nickel germanide, thin film exposing the (100) face, about 8 Å thick | PBE | DOS within ~0.2 eV of EF: 0.568 states/eV per atom
WMoB (P3m1), neutral boron vacancy (V_B), 27-atom cell, from the pure elements | PET-OMAD-S (machine-learned potential) | formation energy E_f: 2.0 eV
1T-CrTe2 (P-3m1), sheet, 4 layers | rVV10 | calculated energy gap: 0.0 eV
ZrSn2S3Se3 (Cm), freestanding sheet, 2 layers | r²SCAN+D3(BJ) | energy of cleavage: 0.3 J m⁻²
Cu3Bi2 (P-3m1), freestanding sheet, 1 layer | PBEsol+D3 (remark: doubtful) | DOS within ~0.2 eV of EF: 0.347 states/eV per atom
BaCO3 (C2/m), (100) surface, 10.1 Å film | PBEsol | calculated energy gap: 3.9 eV
Al4P3As (R3m) | PET-MAD-S 1.6 (machine-learned potential) | Hill shear modulus: 45.39 GPa | Young's modulus (Voigt–Reuss–Hill average): 113.7 GPa | elastic stiffness c11: 146.3 GPa | elastic stiffness c12: 46.70 GPa | elastic stiffness c13: 36.71 GPa | elastic stiffness c33: 156.7 GPa
B2 TiRu, neutral titanium vacancy (V_Ti), 32-atom cell, Ti-rich | PBE | formation energy E_f: 3.9 eV